Simulation summary

Within r2SCAN, Zr3B4 (Immm) is found to have a density of 6.20 g/cm³, an energy above competing phases of 38 meV/atom, a cohesive energy of 6.85 eV/atom and a states at Fermi level of 0.41 per eV per atom. Within r2SCAN, Rh₃NdH₆ (Cm, no. 8) is found to have a density of 8.68 g/cm³, an energy above competing phases of 57 meV/atom and a states at Fermi level of 0.27 per eV per atom. ordered Mg₀.₈Cd₀.₂Se (P3m1, no. 156) was studied in r2SCAN+rVV10, where its density equals 3.78 g/cm³, its energy above competing phases equals 17 meV/atom and its cohesive energy equals 3.52 eV/atom. Within r2SCAN, BeLiN (P2₁/c, no. 14) is found to have a density of 1.97 g/cm³, an energy above competing phases of -84 meV/atom and a cohesive energy of 4.39 eV/atom. MgHf4N5 (C2/m) was studied in r2SCAN, where its density equals 11.83 g/cm³, its energy above competing phases equals 33 meV/atom, its cohesive energy equals 6.97 eV/atom and its states at Fermi level equals 0.22 per eV per atom. Within r2SCAN, beta-VNaO₃ (Pnma, no. 62) is found to have a density of 2.96 g/cm³, an energy above competing phases of 10 meV/atom and a cohesive energy of 5.35 eV/atom. When it is measured, the density is 2.877 g/cm³ (β, metamunirite, synthetic, specific gravity). Within r2SCAN+rVV10, GaZn₂AgS₄ (I4̄2m, no. 121) is found to have a density of 4.48 g/cm³, an energy above competing phases of 9 meV/atom and a cohesive energy of 3.52 eV/atom. Within r2SCAN+U, Cd2Pd3O8 (C2/m) is found to have a density of 6.92 g/cm³ and an energy above competing phases of 14 meV/atom. SnIn₄Te₈ (R3m, no. 160) was studied in HSEsol, where its density equals 6.21 g/cm³ and its energy above competing phases equals 77 meV/atom. Rh₅La₇ (Cm, no. 8) was studied in r2SCAN, where its density equals 7.49 g/cm³, its energy above competing phases equals 59 meV/atom, its cohesive energy equals 5.22 eV/atom and its states at Fermi level equals 0.65 per eV per atom. BeLi₂I₄ (I4̄2m, no. 121) was studied in r2SCAN+rVV10, where its density equals 3.83 g/cm³, its energy above competing phases equals 12 meV/atom and its cohesive energy equals 2.90 eV/atom. MgRhBi (P42/mnm) was studied in r2SCAN+rVV10, where its density equals 8.98 g/cm³, its energy above competing phases equals 58 meV/atom, its cohesive energy equals 3.71 eV/atom and its states at Fermi level equals 0.39 per eV per atom. Within r2SCAN, Mg₄Sb₂O₉ (P3̄c1, no. 165) is found to have a density of 4.98 g/cm³, an energy above competing phases of -13 meV/atom and a cohesive energy of 4.87 eV/atom. SrLi₂Br₄ (Pnma, no. 62) was studied in r2SCAN+rVV10, where its density equals 4.01 g/cm³, its energy above competing phases equals 27 meV/atom and its cohesive energy equals 3.60 eV/atom. HgAs₂O₆ (P3̄1m, no. 162) was studied in r2SCAN, where its density equals 7.16 g/cm³, its energy above competing phases equals -55 meV/atom and its cohesive energy equals 3.72 eV/atom. Within r2SCAN+rVV10, Sc4GeS2 (R-3m) is found to have a density of 3.77 g/cm³, an energy above competing phases of 163 meV/atom, a cohesive energy of 5.30 eV/atom and a states at Fermi level of 0.44 per eV per atom.